First-principles data

Calculations on the recoil ejection of WF from the surface of initially bare W(110), then modified (added F: 4.7 per nm²) (kick along the outward normal to the group WF as a whole with ligands that it shared with its neighbours, which has 10 W-W, 1 W-F and 1 F-W bonds to the surface and whose W lies 1.52 Å below the highest atom, 0.85 nm² cell at 0 K) with r2SCAN molecular dynamics (remark: not checked against measurements) yield an estimated residual outward kinetic energy of WF after escape, for a recoil energy of 11.75 eV of 0.20 eV, an estimated residual outward kinetic energy of WF after escape, for a recoil energy of 12.4 eV of 0.82 eV and an estimated residual outward kinetic energy of WF after escape, for a recoil energy of 14.09 eV of 2.51 eV.